Computed values

Calculations on CaIrIn4 (Pmma, orthorhombic) (structure optimized with r2SCAN, axes chosen so that a > c > b) with hybrid DFT (HSE06) yield a product ρλ of resistivity and mean free path (constant mean free path, along a) of 41.3 ×10⁻¹⁶ Ω m², a product ρλ of resistivity and mean free path (constant mean free path, along b) of 20.4 ×10⁻¹⁶ Ω m², a product ρλ of resistivity and mean free path (constant mean free path, along c) of 37.0 ×10⁻¹⁶ Ω m² and a product ρλ of resistivity and mean free path (constant mean free path, from the conductivity's mean over directions) of 29.9 ×10⁻¹⁶ Ω m².
With RPBE, we obtain for NbN (Fm-3m) (remark: in r2SCAN the structure is unstable, or nearly so, even before it's strained) a lattice constant a of 4.442 Å. Experimentally, it has a = 4.393 Å (δ, cubic).
With transition-state theory on optB88-vdW//r²SCAN+rVV10, we obtain for the reaction MoO2(acac)2 → MoO(acac)2* + O* (MoO2(acac)2 = bis(acetylacetonato)dioxomolybdenum) at a full inhibitor layer of acetic acid (bound by AcOH → C2H3O* + O* + ½ H2; 3.9 per nm²) on clean Mo(110) (10 Pa gas pressure, 1.54 nm² cell) (remark: not checked against measurements; with estimated vibrations) a Arrhenius activation energy of the reaction from the adsorbed state (250 °C) of 0.50 eV, a log10 of the rate constant of the reaction from the adsorbed state in s⁻¹ (250 °C) of 8.3 and a log10 of the forward rate per site in s⁻¹, ignoring the reverse reaction (250 °C) of 4.1.
With scalar-relativistic LDA, we obtain for an isolated neutral V–Tl atom pair (b = 0 trajectory on the lowest electronic state found, as a function of relative translational energy) (remark: not checked against measurements; lacks spin-orbit coupling, which matters here) a distance of closest approach (at 1 eV) of 1.990 Å, a distance of closest approach (at 3 eV) of 1.883 Å, a distance of closest approach (at 10 eV) of 1.676 Å, a distance of closest approach (at 30 eV) of 1.428 Å and a distance of closest approach (at 100 eV) of 1.136 Å.